Simulation summary

compound & symmetry & case & functional & remark & result \\
\hline
cesium rhenium oxide (Cs$_{3}$ReO$_{4}$) & Imm2 & - & DD-r2SCANH & - & calculated widest band gap in the vicinity of the Fermi level 4.416 eV; calculated energy gap between occupied and unoccupied states 4.416 eV \\
Cs$_{2}$Rb$_{2}$Ag$_{3}$AuS$_{2}$Se$_{2}$ & P1 & - & r2SCAN & - & atomic volume 37 Å^3/atom \\
Ni-Sn compound Ni$_{3}$Sn & P6$_{3}$/mmc & (10$\bar{1}$0) facet, slab thickness = 4.5 Å & WC & - & electronic density of states near the Fermi level (within about 0.2 eV) 1.696 states/eV per atom \\
Rh-Ga compound RhGa$_{4}$ & P$\bar{4}$2$_{1}$c & (101) facet, slab thickness = 7.9 Å & HSE06 & doubtful: it includes the strain energy of another functional's geometry & specific surface energy 0.5 J/m^2 \\
yttrium bismuth oxide (Y$_{2}$BiO$_{2}$) & I4/mmm & yttrium-site rhenium, on 1 of 10 sublattice sites & r2SCAN & - & length of lattice vector a 3.852 Å; lattice parameter c 13.02 Å; avg. dopant–NN distance (4 neighbors) 2.093 Å; change in average atomic volume -4.280 % \\
cobalt palladium silicide (CoPdSi) & P4/nmm & neutral palladium monovacancy, 24-atom simulation cell & LDA & - & electronic density of states near the Fermi level (within about 0.4 eV) 0.898 states/eV per atom \\
rubidium lithium bromide (RbLiBr$_{2}$) & P4/nmm & (001) facet, slab thickness = 9.6 Å & HSE06 & - & calculated bandgap 5.0 eV \\
Y-Rh-Zn compound YRhZn & P$\bar{6}$2m & (10$\bar{1}$0) facet, slab thickness = 18.3 Å & PBEsol & - & electronic density of states near the Fermi level (within about 0.2 eV) 0.494 states/eV per atom \\
GeSiCSn & Cm & silicon-site gallium (site 3 of 3), x_Ga = 16.7% & optPBE-vdW & - & electronic density of states near the Fermi level (within about 0.4 eV) 0.138 states/eV per atom \\
Pt-Ni-Al compound Pt$_{3}$NiAl$_{4}$ & P4/mmm & neutral nickel monovacancy, 32-atom simulation cell & PBEsol & - & electronic density of states near the Fermi level (within about 0.4 eV) 0.387 states/eV per atom \\
Zr$_{2}$TeSe$_{3}$ & Cm & - & HSE06 & - & calculated bandgap 0.0 eV \\
iridium germanide (IrGe$_{4}$) & P3$_{1}$21 & iridium-site beryllium, on 1 of 6 sublattice sites & HSE06 & - & ΔE$_{sub}$ 3.6 eV \\
scandium rhodium platinum boride (ScRh$_{2}$PtB) & P2/m & - & r2SCAN & - & electronic density of states near the Fermi level (within about 0.4 eV) 0.142 states/eV per atom \\
Ti2Mo & I4/mmm & - & BEEF-vdW & - & electronic density of states near the Fermi level (within about 0.4 eV) 1.576 states/eV per atom \\
Ba$_{4}$PbSeI$_{2}$ & P2/m & iodine-site sulfur (site 1 of 2), on 1 of 8 sublattice sites & r2SCAN & - & calculated energy gap between occupied and unoccupied states 0.000 eV \\
zirconium aluminum germanide (Zr$_{4}$AlGe$_{7}$) & C2 & neutral germanium monovacancy (site 3 of 5), 48-atom simulation cell & PBEsol & doubtful: it relaxed to a cell whose proportions differ from the given one's by over 8% & electronic density of states near the Fermi level (within about 0.4 eV) 0.279 states/eV per atom \\
Ba$_{2}$SrMnS$_{4}$O$_{2}$ & I4/mmm & - & OFR2 & doubtful: it includes the strain energy of another functional's geometry & formation energy from the elements -1.7 eV/atom \\
AuCu2Zn & P4/mmm & neutral Cu-on-Zn antisite, 32-atom cell, from the pure elements & PET-OMAD-S (machine-learned potential) & - & formation energy 0.4 eV \\
NbCo3 & Fmmm & - & r2SCAN & - & density ρ 9.225 g cm⁻³; nearest-neighbor distance averaged over all atoms 2.553 Å; mean Co–neighbor distance (12 nearest neighbors) 2.580 Å \\
Mo-Cu compound MoCu & P4/mmm & molybdenum-site niobium, on 1 of 16 sublattice sites & r2SCAN & - & length of lattice vector a 2.567 Å; lattice parameter c 4.136 Å; avg. dopant–NN distance (12 neighbors) 2.711 Å; change in average atomic volume 0.532 % \\
monoclinic hafnium oxide & P2$_{1}$/c & - & HSE06 & - & shortest interatomic distance 2.042 Å \\
RhCoNiAl & I-4m2 & - & PBEsol+DMFT & - & highest long-lived on-site d-electron moment in the paramagnetic (PM) phase 0.989 μB; highest instantaneous on-site magnetic moment of the d electrons 1.633 μB \\
Y-Ru-Au compound Y$_{5}$Ru$_{2}$Au & Fmmm & - & HSE06 & - & electronic density of states near the Fermi level (within about 0.4 eV) 0.649 states/eV per atom \\
FeCoPI & Pmm2 & two-dimensional crystal, number of layers: 1 & rev-vdW-DF2 & - & cleavage energy 0.6 J/m^2 \\